DFT results

ωB97X-D3(BJ) gives the vapor-phase ligand metathesis of NbI$_5$ with TiCl$_4$ giving NbClI$_4$ and TiCl$_3$I a transition-state entropy at 298 K and 1 bar (relative to the separated reactants, singlet path, step 1 of 2) of -170.6 J/(mol K) and a zero-point contribution to the transition-state enthalpy (relative to the separated reactants, singlet path, step 1 of 2) of 1.3 kJ/mol.